Calculated properties

Compound & Space group & Case & Functional & Remark & Result \\
\hline
Lu2GeO5 & P21/c, #14 & - & r2SCAN & - & specific heat at constant volume at 298 K 0.304 J g⁻¹ K⁻¹ \\
BaPr2NiO5 & Immm, #71 & - & r2SCAN+U & - & F_vib including zero-point energy at 50 K 48 meV per atom; F_vib including zero-point energy at 100 K 45 meV per atom; F_vib including zero-point energy at 200 K 31 meV per atom; F_vib including zero-point energy at 298 K 8 meV per atom; F_vib including zero-point energy at 600 K -102 meV per atom; F_vib including zero-point energy at 1000 K -306 meV per atom \\
MgTe6O13 & R-3, #148 & 300 K & r2SCAN & - & frequency at 50% cumulative lattice thermal conductivity for 100 nm grains 36 cm^-1; frequency at 90% cumulative lattice thermal conductivity for 100 nm grains 185 cm^-1 \\
Sn2SeS3 & Pm & - & r2SCAN+SOC & The undoped crystal's own electrons and holes change the coefficient by 10 μV/K or more up to 10¹⁸ per cm³ at 900 K, and the second set's often at heavier doping and lower temperature too. Those values hang on the gap, and on giving electrons and holes the same relaxation time. r2SCAN usually makes a gap too narrow. HSE06 gives these bands a gap of 1.75 eV & intrinsic conductivity per unit relaxation time (σ/τ) along the best-conducting principal axis at T = 900 K 0.0072 ×10¹⁸ per Ω m s; electrical conductivity divided by relaxation time (undoped, second-best conducting axis, 900 K) 0.0054 ×10¹⁸ per Ω m s; smallest eigenvalue of the σ/τ tensor at zero doping and 900 K 0.0022 ×10¹⁸ per Ω m s \\